Calculated properties

[HSE06 hybrid DFT] wurtzite GaN (P63mc), Al on Ga's site next to Li on Ga's site, charge 0, spin 1, about C1 symmetry, nucleus: N with 3 Ga at 1.89 to 1.91 Å and 1 Li at 1.92 Å, 3.4 Å from the atom with the most spin: site-projected net spin of p character (PAW sphere) = 0.046 electrons
[HSE06 hybrid DFT] sinoite (N2OSi2), Co substituting for Si, charge -2, spin 3/2, about C1 symmetry, nucleus: O with 1 Si at 1.56 Å and 1 Co at 1.87 Å, 1.87 Å from the atom with the most spin: site-projected net spin of p character (PAW sphere) = 0.049 electrons
[HSE06 hybrid DFT] monoclinic HfO2 (P21/c), Zr substituting for Hf paired with an O-site vacancy, charge +1, spin 1/2, on the O site with 3 Hf at a mean 2.08 Å, about C1 symmetry, nucleus: O with 3 Hf at 2.06 to 2.10 Å, 3.62 Å from the atom with the most spin: site-projected net spin of p character (PAW sphere) = 0.013 electrons
[HSE06 hybrid DFT] HfZrO4 (Pc), Ga on Hf's site next to Sc on Hf's site, polar orthorhombic phase, Hf and Zr in alternate (001) planes, charge -1, spin 1/2, about C1 symmetry, nucleus: O with 1 Sc at 2.05 Å, 1 Zr at 2.11 Å and 1 Hf at 2.17 Å, 2.69 Å from the atom with the most spin (remark: this charge is never the stable one): site-projected net spin of p character (PAW sphere) = 0.055 electrons
[HSE06 hybrid DFT] hafnon (HfO4Si), B substituting for Si paired with F substituting for O, charge -1, spin 1/2, about Cs symmetry, nucleus: O with 1 Si at 1.65 Å and 2 Hf at 2.10 to 2.11 Å, 2.66 Å from the atom with the most spin (remark: this charge is never the stable one): site-projected net spin of p character (PAW sphere) = 0.030 electrons
[HSE06 hybrid DFT] monoclinic Ga2O3, Fe substituting for Ga paired with Zn substituting for Ga, charge +2, spin 3, on the Ga site with 4 O at a mean 1.84 Å and the Ga site with 6 O at a mean 2.00 Å, about C1 symmetry, nucleus: O with 2 Ga at 1.90 to 2.03 Å and 1 Zn at 1.98 Å, 3.63 Å from the atom with the most spin (remark: the ground state is unsure): site-projected net spin of p character (PAW sphere) = 0.557 electrons
[HSE06 hybrid DFT] cubic In2O3, N substituting for O paired with N substituting for O, charge +2, spin 1, about C2 symmetry, nucleus: N with 1 N at 1.29 Å and 3 In at 2.25 to 2.47 Å, part of the defect and with the most spin, mean of 2 alike: site-projected net spin of p character (PAW sphere) = 0.531 electrons
[HSE06 hybrid DFT] cubic O3Y2 (Ia-3), Al substituting for Y, charge -1, spin 1/2, on the Y site with 6 O at a mean 2.28 Å, about C1 symmetry, nucleus: O with 4 Y at 2.22 to 2.31 Å, 4.2 Å from the atom with the most spin: site-projected net spin of p character (PAW sphere) = 0.013 electrons